Al4B3P7 (space group Cm), -0.5% biaxial strain in the (001) plane by PBE → E_strained − E_unstrained 0.609 meV atom⁻¹, ⟨σ_∥⟩ (tension positive) -1.138 GPa
24R-silicon carbide, under biaxial strain of +2% in the (0001) plane by MEAM (force field) → E_strained − E_unstrained 13.79 meV atom⁻¹, ⟨σ_∥⟩ (tension positive) 10.38 GPa
SrSnO3 (space group R-3), -2% uniaxial strain along [0001] by PBEsol → E_strained − E_unstrained 2.369 meV atom⁻¹, longitudinal stress in uniaxial tension (+) or compression (−) -2.401 GPa
cubic Al4PAs3 (space group P-43m), +2% strain along [001], no Poisson relaxation by GFN1-xTB (tight binding) → E_strained − E_unstrained 2.498 meV atom⁻¹, longitudinal stress in uniaxial tension (+) or compression (−) 1.841 GPa
rhombohedral Li2CoMn3O8 (space group R3m), under biaxial strain of +1% in the (0001) plane by SevenNet-0 (machine-learned potential) → E_strained − E_unstrained 1.392 meV atom⁻¹, ⟨σ_∥⟩ (tension positive) 2.141 GPa
trigonal Au3In2 (space group P-3m1), under biaxial strain of -1% in the (0001) plane by MACE-MPA-0 (machine-learned potential) → E_strained − E_unstrained 1.409 meV atom⁻¹, ⟨σ_∥⟩ (tension positive) -1.024 GPa
orthorhombic InGa2P2As (space group Imm2), under uniaxial strain of +1.2% in the [100] direction by MACE-MPA-0 (machine-learned potential) → E_strained − E_unstrained 0.954 meV atom⁻¹, longitudinal stress in uniaxial tension (+) or compression (−) 1.070 GPa
orthorhombic barium indate, under uniaxial strain of +1.5% in the [001] direction by PBE → E_strained − E_unstrained 1.255 meV atom⁻¹, longitudinal stress in uniaxial tension (+) or compression (−) 1.623 GPa
rhombohedral Zn5S3Te2 (space group R3m), -3% strain along [11-20], no Poisson relaxation by PBEsol → E_strained − E_unstrained 8.510 meV atom⁻¹, longitudinal stress in uniaxial tension (+) or compression (−) -3.467 GPa
Heusler TiFe2Sn (space group Fm-3m), -2.4% biaxial strain in the (001) plane, other dimensions held by rSCAN → E_strained − E_unstrained 26.66 meV atom⁻¹, ⟨σ_∥⟩ (tension positive) -13.36 GPa
In2GeSiO7 (space group Cm), +3% shear strain between [100] and [010] by PBEsol → E_strained − E_unstrained 1.733 meV atom⁻¹, τ_shear 1.500 GPa
monoclinic GeSi2 (space group Cm), under uniaxial strain of -1% in the [100] direction by GFN1-xTB (tight binding) → E_strained − E_unstrained 0.705 meV atom⁻¹, longitudinal stress in uniaxial tension (+) or compression (−) -1.016 GPa